First-principles data

Calculations on the recoil ejection of H2O from the surface of hydroxylated monoclinic HfO2(-111), with 2.3 terminal OH and 2.3 bridging OH per nm², then modified (added HCl: 0.8 per nm²) (kick along the outward normal to the group H2O as a whole, which has 1 O-Hf bond to the surface and whose O lies 0.59 Å below the highest atom, 1.31 nm² cell at 0 K) with r2SCAN molecular dynamics (remark: not checked against measurements) yield an estimated outward translational kinetic energy of emitted H$_2$O far from the surface, given a recoil of 2.849 eV of 1.19 eV. With RPBE//rev-vdW-DF2, we obtain for SiH$_3$CH$_3$ adsorbed on silicon-terminated PtSi(011) (lattice axes b < a < c) with a precoverage of 7.6 F per nm² (1.58 nm² cell) (remark: the same calculation in rev-vdW-DF2 missed its lab check on clean surfaces; the surface itself rearranges; the layer rearranges into a lower form than its reference; it may split as it lands; the layer has a lower arrangement that the search missed; may include a further rebuilding of the surface) an adsorption energy (negative values indicate binding) of 0.26 eV.